Computed values

Compound & Symmetry & Functional & Result \\
\hline
thallium cobalt chromium chloride (TlCoCrCl$_{6}$) & C2 & r²SCAN+U+rVV10 & c-axis hole effective mass 0.63 mₑ; hole effective mass along [010] 1.4 mₑ; m$_{h}$* (∥ a) 1.4 mₑ \\
intermetallic Mg$_{2}$In & Immm & r²SCAN & plasma energy 7.66 eV; root-mean-square Fermi velocity 12.8 ×10⁵ m/s; bulk resistivity × electron mean free path 11.5 ×10⁻¹⁶ Ω m²; ħω_p,min 7.54 eV; largest principal plasma frequency 7.77 eV; ρλ along the most favorable axis 11.1 ×10⁻¹⁶ Ω m² \\
Li$_{4}$V$_{2}$OF$_{7}$ & Cm & r²SCAN+U & distance to the convex hull 60 meV atom⁻¹; crystallographic density D$_{x}$ 3.15 g/cc \\
cadmium osmium bromide (CdOsBr$_{6}$) & C2/m & r²SCAN+rVV10 & Os-site μ$_{spin}$ magnitude (incl. SOC) 1.11 μ_B \\